DFT results

Sr₂RhCu₃Ga₄ (P4̄m2, #115) / r2SCAN / minimum copper–gallium bond distance d_min 2.47 angstrom / minimum rhodium–gallium bond distance d_min 2.47 angstrom / minimum strontium–copper bond distance d_min 3.24 angstrom